Simulation summary

hydroxylated m-HfO2(-111) (2.3 terminal OH, 2.3 bridging OH and 2.3 H2O per nm²), reaction O-H* + GaMe3 → O-GaMe2* + CH4 (first ligand exchange), slab model with a 1.31 nm² lateral cell / rev-vdW-DF2//r²SCAN+rVV10 (remark: not checked against measurements) / reaction energy (from the separated reactants to the separated products) -1.82 eV / reaction energy (from the separated reactants to the separated products, at the best site found) -1.95 eV / reaction energy (from the separated reactants to the adsorbed products, before desorption) -2.05 eV / desorption energy of the gaseous product 0.23 eV
(101)-oriented α-cristobalite SiO2 with surface concentrations of 2.4 × 10¹⁴ OSi(CH3)3/cm² and 2.4 × 10¹⁴ OH/cm², O atom (in a molecule with no bond to the surface; bonded to 2 H; accepting an H bond from O, donating 2 H bonds to O) of intact adsorbed H2O, coverage 0.61 × 10¹⁴ cm⁻² / HSE06 ΔSCF on r²SCAN+rVV10 geometries (remark: not checked against measurements; one of several forms of this termination) / core-level O 1s binding-energy shift (relative to O bonded to 2 H in gaseous H2O) -2.21 eV
ZnEt2 adsorbed on bare amorphous Al2O3, intact molecule, surface coverage 0.90 nm^-2 / r²SCAN+rVV10 (remark: one small patch, and a learned potential made the glass; at best metastable, as a reacted form is lower in r2SCAN+rVV10; a bond of the surface opens) / deformation energy of the surface 0.90 eV / deformation energy of the adsorbate 1.41 eV / interaction energy of the deformed adsorbate and surface -3.78 eV / nonlocal dispersion term of the adsorption energy -0.43 eV